First-principles data

With HSE06 hybrid DFT, we obtain for Ag<sub>3</sub>TiAl<sub>4</sub> (P4/mmm, no. 123) (using the Ag<sub>3</sub>CoAl<sub>4</sub> cell parameters) a calculated band gap of 0.00 eV.